{"compound": "cubic diamond (carbon)", "system": "N-S pair (NC–SC), charge 0, spin 1/2, about Cs symmetry, nucleus: C with 4 C at 1.53 to 1.58 Å, 2.95 Å from the atom with the most spin, mean of 2 alike", "method": "PBEsol on HSE06 geometries", "remark": "this charge is never the stable one", "isotropic ¹³C hyperfine coupling a [MHz]": 55.1, "axial ¹³C hyperfine coupling b (A∥ = a + 2b) [MHz]": 0.80, "net spin on the atom (in its Voronoi cell) [electrons]": 0.013}
{"compound": "4H-silicon carbide", "system": "Be-Ge pair (BeSi–GeSi), 4H polytype, charge -1, spin 1/2, on the hexagonal site of Si and the hexagonal site of Si, about C1 symmetry, nucleus: C with 1 Be at 1.83 Å, 2 Si at 1.84 Å and 1 Ge at 1.94 Å, 3.11 Å from the atom with the most spin", "method": "hybrid DFT (HSE06)", "isotropic ¹³C hyperfine coupling a [MHz]": 22.3, "axial ¹³C hyperfine coupling b (A∥ = a + 2b) [MHz]": 8.62, "net spin on the atom (in its Voronoi cell) [electrons]": 0.081, "net s spin on the atom (in its PAW sphere) [electrons]": 0.005, "net p spin on the atom (in its PAW sphere) [electrons]": 0.047}